Calculated properties

According to r²SCAN, the (110) facet of AuCu₄ (I4/mmm) (thickness t = 7.7 Å) has a work function of 4.78 eV.
According to MACE-MPA-0 (machine-learned potential), W4Mn5Cr3Ge2Si2 (Fmm2) has a shear modulus (Hill average) of 79.86 GPa, a Young's modulus (Hill average) of 207.9 GPa, a highest zone-centre vibration of the computed cell of 265.0 cm⁻¹, an energy of mixing from W2Mn4GeSi and W2Cr4GeSi in the P4/mmm structure of 1.943 meV/atom, a Poisson's ratio (Hill average) of 0.302 and a longitudinal speed of sound in a polycrystal of 5.032 km/s.
At the r²SCAN level, the Hf_W defect in TaW₂Mo₂ (R3̄m) (1 out of 14) shows a lattice constant a of 4.521 Å, a lattice constant c of 13.77 Å, a mean distance from the doped site to its 8 nearest neighbours of 2.802 Å and a change in volume per atom of 0.662 %.
At the HSE06 level, the I_S defect (site 4 of 4) in MgPb₄S₄Se (Cm) (1 out of 12) shows a calculated widest gap near the Fermi level of 0.835 eV and a calculated gap between filled and empty levels of 0.000 eV.